α-cristobalite SiO2(101) with 4.9 single silanols per nm², Si atom (in C2H7O2Si; bonded to O and 2 C, and to O of the surface) of the adsorbed product of the step O-SiMe2(NMe2)* + H2O2 → O-SiMe2(OOH)* + HNMe2 (earlier: SiMe2(NMe2)2 binds at O-H and loses NMe2 as HNMe2), coverage 0.61 per nm²
functional: PBEsol ΔSCF on r²SCAN+rVV10 geometries
remark: not checked against measurements; the product may have lower forms
Si 2p3/2 binding energy shift with respect to Si bound to 2 N and 2 C in gas-phase bis(dimethylamino)dimethylsilane: 1.25 eV

Ru(0001), with a quarter layer of O in hcp hollows (2×2), Si atom (bonded to N and 3 C) of intact adsorbed trimethyl(pyrrolidino)silane, coverage 0.99 per nm²
functional: RPBE ΔSCF on r²SCAN+rVV10 geometries
remark: not checked against measurements; the hole is probably overscreened in this small cell
core-level Si 2p3/2 binding-energy shift (relative to Si bonded to N and 3 C in gaseous SiMe3(NC4H8), after adding the adsorbate-free surface's work function): -0.06 eV